{"formula": "Si(100)-(2×1) surface with one NH2 and one H per dimer (all NH2 on the same side of the dimer row)", "case": "etch step (*Si)2(*SiH)Si(NH2) + HF(g) → (*Si)(*SiH)SiF(NH2) + *SiH (HF breaking the Si-Si back bond), computational cell spanning 1.18 nm² in the surface plane", "xc": "r²SCAN+rVV10", "remark": "the product has a lower form", "Δμ⊥ per cell (initial surface → adsorbed products, outward positive) [e Å]": 0.00}